We ran PBEsol on the band of the scissor of NH2 bonded to Al (6 modes per cell) at the reacting site before the step N-H* + HfCl4 → N-HfCl3* + HCl on AlN(10-10) slab with a single H adsorbed on every top-layer N and a single NH2 on every top-layer Al (0.9 nm² cell) (remark: not checked against measurements) and found that its IR intensity per cell with the field normal to the surface is 97 km/mol.
When vacancy-mediated sodium diffusion in molybdenum (Im-3m) (on Mo's site, paired with a vacancy of Mo) is calculated with r2SCAN (remark: not checked against measurements), the Em (3D) is 1.39 eV, the highest saddle-point energy for solute jumps, relative to the most stable solute–vacancy pair is 0.31 eV and the vacancy–solute binding energy, positive for attraction is 0.34 eV.
When the reaction Ru(PhEt)(chd)* → Ru(cyclo[CH2CHCHCHCHCH])(PhEt)* + H* on Ru(0001) precovered with 7.5 NH per nm² (1.59 nm² cell, PhEt: ethylbenzene, chd: 1,3-cyclohexadiene) is calculated with r2SCAN+rVV10//rev-vdW-DF2 (remark: the same calculation in rev-vdW-DF2 missed its lab check on clean surfaces' barriers; any barrier to entering the layer is left out), the transition-state energy relative to the gas-phase reactant is -0.49 eV.
When Te(SiMe3)2 adsorbed on hydroxylated α-Al2O3(0001), with 15.3 bridging OH per nm² (coverage 0.73 per nm², intact) is calculated with r2SCAN+rVV10, the shortest adsorbate-surface Te(ads)···H(surf) contact (non-bonded) is 2.75 Å.
When an In atom (bonded to 5 O at 2.05 to 2.20 Å) in reduced-density amorphous InGaZnO4 (ρ = 4.75 g cm⁻³) (defect-free, quenched sample 7) is calculated with r2SCAN (remark: such values missed their lab check, which had only other elements; a learned potential made the glass), the ¹¹⁵In NMR quadrupolar coupling parameter C_Q is 363 MHz and the electric-field-gradient (EFG) asymmetry η is 0.17.
When a vacancy on the oxygen sublattice next to a vacancy on the oxygen sublattice in bixbyite yttrium sesquioxide (charge +1, spin 1/2, about C2 symmetry, nucleus: O with 4 Y at 2.25 to 2.36 Å, 4.72 Å from the atom with the most spin, mean of 2 alike) is calculated with DD-PBE0 on HSE06 geometries, the ¹⁷O hyperfine coupling (Axx + Ayy + Azz)/3 is -4.41 MHz, the ¹⁷O dipolar hyperfine coupling T (A∥ = a_iso + 2T) is -1.13 MHz, the ¹⁷O CQ is 0.53 MHz and the net unpaired spin inside the atomic Voronoi polyhedron is 0.020 electrons.
When a freestanding 0.21 nm thick membrane with (110) surface orientation, made of ruthenium monosilicide (Pm-3m) (1 atomic layer, 300 K, current along [1-10]) is calculated with r2SCAN (remark: not checked against measurements; magnetic here, unlike the bulk, perhaps spuriously), the ballistic conductance per unit width G/W is 4.25 G₀/nm, the G_ballistic/A is 1.60 ×10¹⁵ S/m², the ballistic conductance per area normalized to the bulk value is 3.71, the conductivity relative to bulk at the same constant relaxation time is 3.69 and the ratio of majority-spin to total ballistic conductance is 52 %.
When rutile TiO2 with 2 Y_Ti and 1 V_O per 8-f.u. cell (lowest arrangement found, (101) film clamped to the lattice of SnO2, space group P1, the ideal rutile cell's axes, single domain at 0 K and fixed strain) is calculated with PBEsol (remark: the same calculation in r2SCAN+rVV10 missed its lab check; undoped rutile TiO2 comes out much too soft), the average static dielectric constant is 36.4, the out-of-plane static κ is 40.3, the static dielectric tensor component εaa is 32.2, the static relative permittivity along the b axis is 32.1 and the zero-frequency relative permittivity for E ∥ c is 44.9.
We ran r2SCAN+rVV10 on the reaction F(g) → F(surface) on initially bare Ir(111), after adsorbing 15.7 F per nm² (0.76 nm² cell) (remark: this method missed its lab check) and found that its avg. reaction energy, zero to current coverage is -3.48 eV.
We ran CCSD(T) with measured sublimation enthalpies and rev-vdW-DF2's formation energy of the solid on the reaction Ni(acac)2(g) + 3 H2(g) + 2 SiH4(g) → NiSi2(s) + 5 C2H4(g) + 4 H2O(g) (acac: acetylacetonate) and found that its ΔH_rxn(298 K) is -1.31 eV.
We ran LAK on r2SCAN geometries on an O atom (bonded to 2 In and 1 Ga; 3.06 Å from the defect) at an O vacancy holding two H (charge +2; as one H on metal and a hydroxyl; the missing O was bonded to 2 In and 1 Ga; nearest metals Ga at 1.8 Å, In at 2.2 Å, In at 2.4 Å, Ga at 3.4 Å and Zn at 3.5 Å) in amorphous In-Ga-Zn oxide (In:Ga:Zn = 3:1:2) (remark: such values missed their lab check; a learned potential made the glass) and found that its nuclear quadrupole coupling constant C_Q of ¹⁷O is 4.71 MHz.
When the gas-phase reaction C6H5NH2 + Si(OH)3(Si(OH)3) → SiH(OH)3 + Si(OH)3(NHC6H5) (second reactant: a molecular model of an oxygen vacancy, which is an Si-Si bond; surface modeled: silica) is calculated with ωB97X-D3(BJ), the entropy of reaction at 298 K and 1 bar is 5.4 J/(mol K) and the zero-point energy correction to the reaction enthalpy is -5.2 kJ mol⁻¹.
When the reaction Al(C2H5)2(dmap)* → Al(C2H5)(dmap)* + C2H5* on Al-terminated θ-CuAl2(001) (dmap: 1-dimethylamino-2-propoxide) is calculated with optB88-vdW//rev-vdW-DF2 (remark: the same calculation in rev-vdW-DF2 missed its lab check; the barrier may be far too high, as the path may not begin at the reactant's lowest pose), the energy barrier for the surface reaction from the adsorbed initial state is 1.03 eV and the transition-state energy relative to the gas-phase reactant is -0.90 eV.
When the gas-phase ion-pair formation e⁻ + HSO2 → S(O)H⁺ + O⁻ + e⁻ is calculated with CCSD(T)//ωB97X-D3(BJ) (remark: not checked against measurements), the thermochemical onset at 0 K is 12.25 eV.
When tricarbonyl(trimethylenemethane)ruthenium adsorbed on a full inhibitor layer of butanal (bound by butanal → C4H7O* + ½ H2; 4.0 per nm²) on bare W(110) surface (1.48 nm² cell) is calculated with rev-vdW-DF2//r2SCAN+rVV10 (remark: not checked against measurements), the E_ads of the molecule (negative = bound) is -0.32 eV.
When In on Ta's site in Ta (Im-3m) is calculated with RPBE (remark: the same calculation in PBEsol missed its lab check), the defect relaxation volume is 3.4 Å³, the strain derivative of the formation energy under tensile biaxial strain in the (110) plane is -39 meV/% and the strain derivative of the defect formation energy under uniaxial tension along [100] is -10 meV/%.